Ti2CoNi (space group Amm2) by PBEsol (remark: doubtful: the cell and its end members may not have kept one structure) => mixing enthalpy with respect to Cmcm TiCo and Cmcm TiNi 11.89 meV/atom